compound  system  theory  remark  bond length Ru-H [Å]  shortest bond length Ru-Ru [Å]  longest bond length Ru-Ru [Å]
bare Ru(0001)  surface Ru atom (bonded to H and 9 Ru; level with the adsorbate-free surface's top heavy atom; one of 3 alike) beside the adsorbed product of the step Pt(MeCp)Me3 → C9H15Pt* + H* (Pt(MeCp)Me3 dissociates at a C-H bond of the ring's methyl), coverage 0.99 per nm²  r2SCAN+rVV10  the product may have lower forms  1.91  2.57  2.73